Computed values

a mean-field microkinetic model on RPBE//rev-vdW-DF2 (worse than guessing on published processes) predicts that thermal ALD of Mo on Mo(111) from Mo(CO)6, then NH3 (doses: 10 Pa for 2 s then 100 Pa for 10 s, with 5 s purges) (remark: this model missed its lab check; the model has no sink for the precursor's carbon, so any that stays limits growth; saturation is unsure, as dense layers rebuild the surface; unlimited, CVD-like growth from an endless supply of gas, with solid Mo2C favoured; not yet steady) has a net Mo atom uptake per ALD cycle at 300 °C of 27 atoms/nm².

a mean-field microkinetic model on r²SCAN+rVV10//rev-vdW-DF2 (worse than guessing on published processes) gives thermal ALD of Mo2N on Mo/N-terminated β-Mo2N(001) from Mo(C6H6)2, then (CH3)3CNH2 (doses: 10 Pa for 2 s then 100 Pa for 10 s, with 5 s purges) (remark: this model missed its lab check; the model lacks some of a nitride's states, so a lack of growth may be false; the model has no sink for the precursor's carbon, so any that stays limits growth; no growth of Mo2N, with solid MoC favoured; that may be false, as this functional puts deposition too far uphill; the lack of growth may be false, as a ligand can't leave in the model) a net Mo atom uptake per ALD cycle at 100 °C of 0.00 atoms/nm² and a net N atom uptake per ALD cycle at 100 °C of 0.00 atoms/nm².

a mean-field microkinetic model on optB88-vdW//rev-vdW-DF2 (worse than guessing on published processes) gives thermal ALD of Mo3Si on Si-terminated Mo3Si(110) from MoCl5, then SiH3N(CH3)2 (doses: 10 Pa for 2 s then 100 Pa for 10 s, with 5 s purges) (remark: this model missed its lab check; some by-products' volatility is assumed; saturation is unsure, as dense layers rebuild the surface; self-limited growth, off the film's composition, with solid C favoured; the amount may depend on the film's assumed reach) a net Mo atom uptake per ALD cycle at 400 °C of 3.0 atoms/nm² and a net Si atom uptake per ALD cycle at 400 °C of 6.0 atoms/nm².

a mean-field microkinetic model on RPBE//rev-vdW-DF2 (worse than guessing on published processes) predicts that thermal MoSi2 ALD on the Si termination of hexagonal MoSi2(10-11) with MoCl5 in the first half-cycle and SiH3N(CH3)2 in the second (doses: 10 Pa for 2 s then 100 Pa for 10 s, with 5 s purges) (remark: this model missed its lab check; some by-products' volatility is assumed; saturation is unsure, as dense layers rebuild the surface; etching; that may be false, as this functional puts deposition too far uphill) has a net Mo atom uptake per ALD cycle at 300 °C of -0.19 atoms/nm² and a net Si atom uptake per ALD cycle at 300 °C of -0.39 atoms/nm².

a mean-field microkinetic model on r²SCAN+rVV10//rev-vdW-DF2 (worse than guessing on published processes) gives Mo(C6H6)2/Si2Cl6/H2 thermal ALD of Mo5Si3 (dosed in that order) on Si-terminated Mo5Si3(110) (doses: 10 Pa for 2 s then 100 Pa for 10 s then 100 Pa for 10 s, with 5 s purges) (remark: this model missed its lab check; the model has no sink for the precursor's carbon, so any that stays limits growth; no growth of Mo5Si3; that may be false, as this functional puts deposition too far uphill; the lack of growth may be false, as a ligand can't leave in the model) a net Mo atom uptake per ALD cycle at 100 °C of 0.00 atoms/nm², a net Si atom uptake per ALD cycle at 100 °C of 0.00 atoms/nm², a net Mo atom uptake per ALD cycle at 200 °C of 0.00 atoms/nm², a net Si atom uptake per ALD cycle at 200 °C of 0.00 atoms/nm², a net Mo atom uptake per ALD cycle at 300 °C of 0.00 atoms/nm² and a net Si atom uptake per ALD cycle at 300 °C of 0.00 atoms/nm².